Simulation summary

Q: What does PBEsol+DMFT give for Ba1 Co1 O8 Te2 (#12)?
A: The largest lasting moment of a d shell in the paramagnet is 2.830 μB and the largest instantaneous moment of a d shell is 2.866 μB.

Q: What does PBEsol+DMFT give for Ge2 Mn1 (#140)?
A: The largest lasting moment of a d shell in the paramagnet is 1.460 μB, the largest instantaneous moment of a d shell is 2.369 μB and the mass enhancement of the quasiparticles is 3.034.

Q: What does PBEsol+DMFT give for a sulfur-for-oxygen substitution (site 3 of 4) in Cu1 K6 O8 Si2 (#2) (6.25% S)?
A: The largest lasting moment of a d shell in the paramagnet is 0.817 μB and the largest instantaneous moment of a d shell is 0.926 μB.

Task: estimate the PBEsol+DMFT result for Fe1 Ir5 (#8).
Answer: largest lasting moment of a d shell in the paramagnet 1.917 μB, largest instantaneous moment of a d shell 2.487 μB and mass enhancement of the quasiparticles 2.146

Task: estimate the PBEsol+DMFT result for the (110) surface of HfTi2V2N5 (I4/mmm) (6.3 Å film).
Answer: largest lasting moment of a d shell in the paramagnet 0.955 μB, largest instantaneous moment of a d shell 1.968 μB and mass enhancement of the quasiparticles 1.926

Task: estimate the PBEsol+DMFT result for Cd1 Co1 O1 S1 (101) (#129) (10.2 Å film).
Answer: largest lasting moment of a d shell in the paramagnet 2.753 μB and largest instantaneous moment of a d shell 2.796 μB

Q: What does PBEsol+DMFT give for a vanadium-for-zirconium substitution in Hf2 S3 Se3 Zr1 (#146) (1 in 4)?
A: The largest lasting moment of a d shell in the paramagnet is 1.285 μB and the largest instantaneous moment of a d shell is 1.966 μB.

Task: estimate the PBEsol+DMFT result for potassium pentafluoromanganate(III) (#123) (remark: not the ground state).
Answer: largest lasting moment of a d shell in the paramagnet 3.910 μB and largest instantaneous moment of a d shell 3.962 μB

Task: estimate the PBEsol+DMFT result for Al1 Au2 Mn1 (#194).
Answer: largest lasting moment of a d shell in the paramagnet 3.909 μB and largest instantaneous moment of a d shell 3.988 μB

Task: estimate the PBEsol+DMFT result for a neutral vacancy on the indium sublattice in Cu1 In2 Mn1 S4 (#121) (32-atom cell).
Answer: largest lasting moment of a d shell in the paramagnet 4.480 μB and largest instantaneous moment of a d shell 4.525 μB

Task: estimate the PBEsol+DMFT result for neutral cobalt on the vanadium site in Co2 Ga3 V1 (#123) (24-atom cell).
Answer: largest lasting moment of a d shell in the paramagnet 0.997 μB and largest instantaneous moment of a d shell 1.943 μB

Q: What does PBEsol+DMFT give for Cu3 Nb1 S2 Te2 (#35)?
A: The largest lasting moment of a d shell in the paramagnet is 0.000 μB and the largest instantaneous moment of a d shell is 1.702 μB.